crystal; symmetry; system; method; result
TaNb; P21/m; -; PBEsol; "density of states within about 0.2 eV of the Fermi energy 1.337 states/eV per atom; shear modulus (VRH average) 55.03 GPa; Young's modulus (Voigt–Reuss–Hill average) 151.0 GPa; polycrystalline Poisson's ratio ν (Hill average) 0.372; longitudinal sound velocity v_l (polycrystalline) 4.572 km/s; aggregate shear-wave velocity V_S 2.062 km/s"
MnFe2Al; I4/mmm; neutral O interstitial, 32-atom cell, from the pure elements; PBEsol; defect formation enthalpy ΔH_f 0.3 eV
(10-10) L11 NiCu surface; -; 3.6 Å film; PBEsol; E_vac − E_F 4.9 eV
Ti2W3CN4; P3m1; neutral titanium vacancy defect (site 1 of 2), 40-atom cell; PBEsol; density of states within about 0.4 eV of the Fermi energy 0.300 states/eV per atom